tetragonal Pd₅Au₄Bi in P4/mmm, No. 123, (110) facet, 9.5 Å thick film by WC → DOS near E_F (about ±0.2 eV) 0.545 states/eV per atom
monoclinic Ni₃AgSn₂Bi in Cm, No. 8, (010) facet, 6.3 Å thick film by r2SCAN+rVV10 → DOS near E_F (about ±0.2 eV) 0.653 states/eV per atom
monoclinic Fe₇Ga₃ in C2/m, No. 12, (110) facet, 10.5 Å thick film by r²SCAN → DOS near E_F (about ±0.2 eV) 0.477 states/eV per atom, highest spin magnetic moment among all atomic sites 3.000 Bohr magnetons
SrPdZnGe2 in I-4m2, (100) surface, 8.5 Å film by GGA-PBEsol (remark: doubtful) → DOS near E_F (about ±0.2 eV) 0.436 states/eV per atom
Ca5Ga in P4/mmm, (101) surface, 10.9 Å film by GGA-PBEsol → DOS near E_F (about ±0.2 eV) 1.154 states/eV per atom
rhombohedral MgLaSc₂Pd₄ in R3̄m, No. 166, (112̄0) facet, 4.6 Å thick film by r²SCAN → DOS near E_F (about ±0.2 eV) 0.716 states/eV per atom
rhombohedral W₂Co₃Ni₃ in R32, No. 155 by HISS → DOS near E_F (about ±0.2 eV) 0.302 states/eV per atom
hexagonal SrGa₅ in P6/mmm, No. 191 by GGA-PBEsol → DOS near E_F (about ±0.2 eV) 0.425 states/eV per atom, G_H 15.82 GPa, aggregate Young's modulus Y (VRH) 42.73 GPa, C11 73.60 GPa, C12 59.85 GPa, C13 22.83 GPa
hexagonal Mg₆In₂Ga in P6̄2m, No. 189, (101̄0) facet, 13.9 Å thick film by r²SCAN (remark: doubtful: the k-mesh, or the interpolation on it, may be too coarse) → DOS near E_F (about ±0.2 eV) 0.269 states/eV per atom
HfTiAuN in Cmcm, (001) surface, 8.6 Å film by TM → DOS near E_F (about ±0.2 eV) 0.527 states/eV per atom
tetragonal Mn₄Al₃ in I4/mmm, No. 139 by r²SCAN → DOS near E_F (about ±0.2 eV) 0.774 states/eV per atom, G_H 127.1 GPa, aggregate Young's modulus Y (VRH) 313.1 GPa, C11 317.0 GPa, C12 141.7 GPa, C13 147.9 GPa
MgAu2Bi in P4/mmm, (110) surface, 9.7 Å film by PBEsol+D3 → DOS near E_F (about ±0.2 eV) 0.337 states/eV per atom
Co3Al2B2 in Cmmm by BEEF-vdW → DOS near E_F (about ±0.2 eV) 0.640 states/eV per atom
tetragonal Nb₂MoZn in P4/mmm, No. 123, (110) facet, 11.5 Å thick film by optB86b-vdW → DOS near E_F (about ±0.2 eV) 0.778 states/eV per atom
orthorhombic LuZn₂ in Imma, No. 74, (110) facet, 7.3 Å thick film by GGA-PBEsol → DOS near E_F (about ±0.2 eV) 0.610 states/eV per atom
cubic Li₂CaGe in Fm3̄m, No. 225, (110) facet, 9.3 Å thick film by GGA-PBEsol → DOS near E_F (about ±0.2 eV) 0.071 states/eV per atom